First-principles data

Crystal, System, Theory, Remark, "E(0/-1) − EV, with EV of Si [eV]"
V_N near the Si4O5N2/Si(001) interface, "2.1 Å deep in the a-Si4O5N2 layer measured from interface 1, bonded to 3 Si", r2SCAN meta-GGA, one site in one model; the defect moves or rebonds away from this site; includes a wider rearrangement of the stack; not converged with the cell's size; the same calculation in HSE06 missed its lab check, 0.68